DFT results

Formula	System	Functional	Remark	⁷¹Ga quadrupolar coupling constant C_Q [MHz]
low-density a-InGaZnO$_4$ (ρ = 5.53 g/cm³)	Ga atom (bonded to 5 O; 3.85 Å from the defect) at an O vacancy holding one H (charge -1; as H on metal; the missing O was bonded to 1 In, 1 Ga and 2 Zn; nearest metals Zn at 1.9 Å, Ga at 1.9 Å, In at 2.3 Å, Zn at 2.4 Å and Ga at 3.5 Å)	LAK on r²SCAN geometries	such values missed their lab check; a learned potential made the glass; it may ionize in a larger cell; metals trap two of the electrons, and in HSE06 such forms are almost never as stable as charge +1	8.8